{"formula": "cubic Cs2RbFeF6", "sg": "#225", "case": "cobalt-for-iron substitution, 1/4 substitution", "xc": "PBEsol+DMFT", "largest long-lived d-shell local moment in the paramagnetic state [μ_B]": 4.806, "maximum instantaneous local moment of a d shell [μ_B]": 4.825}
{"formula": "tetragonal LaRhGa", "sg": "#129", "xc": "PBEsol+DMFT", "largest long-lived d-shell local moment in the paramagnetic state [μ_B]": 0.026, "maximum instantaneous local moment of a d shell [μ_B]": 1.208}
{"formula": "cubic ordered Nb3Te0.5S0.5", "sg": "#200", "xc": "PBEsol+DMFT", "largest long-lived d-shell local moment in the paramagnetic state [μ_B]": 0.075, "maximum instantaneous local moment of a d shell [μ_B]": 1.727, "mass enhancement m*/m": 1.089}
{"formula": "hexagonal Ti4ZnInO2", "sg": "#187", "case": "neutral titanium antisite on the indium site, simulation box of 32 atoms", "xc": "PBEsol+DMFT", "largest long-lived d-shell local moment in the paramagnetic state [μ_B]": 0.213, "maximum instantaneous local moment of a d shell [μ_B]": 1.683}
{"formula": "orthorhombic TaTi3Ru2Rh2Co4Al4", "sg": "#42", "xc": "PBEsol+DMFT", "largest long-lived d-shell local moment in the paramagnetic state [μ_B]": 0.375, "maximum instantaneous local moment of a d shell [μ_B]": 1.549, "mass enhancement m*/m": 1.487}
{"formula": "rhombohedral CdCrF6", "sg": "#148", "xc": "PBEsol+DMFT", "largest long-lived d-shell local moment in the paramagnetic state [μ_B]": 1.965, "maximum instantaneous local moment of a d shell [μ_B]": 2.206}
{"formula": "rhombohedral TiTaZnC", "sg": "#160", "xc": "PBEsol+DMFT", "largest long-lived d-shell local moment in the paramagnetic state [μ_B]": 0.137, "maximum instantaneous local moment of a d shell [μ_B]": 1.584, "mass enhancement m*/m": 1.075}
{"formula": "orthorhombic NbVO5", "sg": "#62", "case": "germanium-for-oxygen substitution (site 3 of 4), 1/20 substitution", "xc": "PBEsol+DMFT", "largest long-lived d-shell local moment in the paramagnetic state [μ_B]": 1.901, "maximum instantaneous local moment of a d shell [μ_B]": 2.163}
{"formula": "cubic Ir2NiGa", "sg": "#225", "case": "platinum-for-iridium substitution, 1/16 substitution", "xc": "PBEsol+DMFT", "largest long-lived d-shell local moment in the paramagnetic state [μ_B]": 0.377, "maximum instantaneous local moment of a d shell [μ_B]": 1.073}
{"formula": "tetragonal ordered Ru2ZnSn0.5Ge0.5", "sg": "#123", "case": "lead-for-tin substitution, 1/4 substitution", "xc": "PBEsol+DMFT", "largest long-lived d-shell local moment in the paramagnetic state [μ_B]": 0.193, "maximum instantaneous local moment of a d shell [μ_B]": 1.437}
{"formula": "orthorhombic tantalum tetratelluride", "sg": "#66", "case": "chromium-for-tantalum substitution, 1/8 substitution", "xc": "PBEsol+DMFT", "largest long-lived d-shell local moment in the paramagnetic state [μ_B]": 0.899, "maximum instantaneous local moment of a d shell [μ_B]": 2.179}
{"formula": "W2MoVTe8", "sg": "Pmm2", "xc": "PBEsol+DMFT", "largest long-lived d-shell local moment in the paramagnetic state [μ_B]": 0.648, "maximum instantaneous local moment of a d shell [μ_B]": 1.994}
{"formula": "trigonal PdAg2F6", "sg": "#162", "xc": "PBEsol+DMFT", "largest long-lived d-shell local moment in the paramagnetic state [μ_B]": 0.136, "maximum instantaneous local moment of a d shell [μ_B]": 1.193}
{"formula": "tetragonal Cu2MnGaSe4", "sg": "#121", "xc": "PBEsol+DMFT", "largest long-lived d-shell local moment in the paramagnetic state [μ_B]": 4.231, "maximum instantaneous local moment of a d shell [μ_B]": 4.307}
{"formula": "SrRhPF", "sg": "P4/nmm", "case": "Ga substituting for Rh, 1 in 8", "xc": "PBEsol+DMFT", "largest long-lived d-shell local moment in the paramagnetic state [μ_B]": 0.073, "maximum instantaneous local moment of a d shell [μ_B]": 1.161}
{"formula": "triclinic MgCu2P2O8", "sg": "#1", "case": "neutral phosphorus antisite on the copper site (site 2 of 2), simulation box of 26 atoms", "xc": "PBEsol+DMFT", "largest long-lived d-shell local moment in the paramagnetic state [μ_B]": 0.890, "maximum instantaneous local moment of a d shell [μ_B]": 0.951}
{"formula": "hexagonal Nb3VS6", "sg": "#182", "case": "chromium-for-vanadium substitution, 1/4 substitution", "xc": "PBEsol+DMFT", "largest long-lived d-shell local moment in the paramagnetic state [μ_B]": 2.942, "maximum instantaneous local moment of a d shell [μ_B]": 3.220}
{"formula": "trirutile nickel tantalate", "case": "gold-for-tantalum substitution, 1/8 substitution", "xc": "PBEsol+DMFT", "largest long-lived d-shell local moment in the paramagnetic state [μ_B]": 1.861, "maximum instantaneous local moment of a d shell [μ_B]": 1.902}
{"formula": "Rh3Cu2Ag2", "sg": "Cmcm", "xc": "PBEsol+DMFT", "largest long-lived d-shell local moment in the paramagnetic state [μ_B]": 0.277, "maximum instantaneous local moment of a d shell [μ_B]": 1.275, "mass enhancement m*/m": 1.274}
{"formula": "La4NiPt3Sn2", "sg": "Cm", "xc": "PBEsol+DMFT", "largest long-lived d-shell local moment in the paramagnetic state [μ_B]": 0.078, "maximum instantaneous local moment of a d shell [μ_B]": 1.002, "mass enhancement m*/m": 1.065}
{"formula": "HfRuFeGa", "sg": "F-43m", "case": "neutral Hf-on-Ru antisite, 32-atom cell", "xc": "PBEsol+DMFT", "largest long-lived d-shell local moment in the paramagnetic state [μ_B]": 0.769, "maximum instantaneous local moment of a d shell [μ_B]": 1.874}
{"formula": "tetragonal HfCo4Al3", "sg": "#123", "xc": "PBEsol+DMFT", "largest long-lived d-shell local moment in the paramagnetic state [μ_B]": 0.238, "maximum instantaneous local moment of a d shell [μ_B]": 1.369}
{"formula": "triclinic VRuO3(010) surface", "sg": "#2", "case": "thickness t = 4.2 Å", "xc": "PBEsol+DMFT", "largest long-lived d-shell local moment in the paramagnetic state [μ_B]": 0.038, "maximum instantaneous local moment of a d shell [μ_B]": 1.519}
{"formula": "orthorhombic Ta2VRu5", "sg": "#55", "xc": "PBEsol+DMFT", "largest long-lived d-shell local moment in the paramagnetic state [μ_B]": 0.082, "maximum instantaneous local moment of a d shell [μ_B]": 1.759}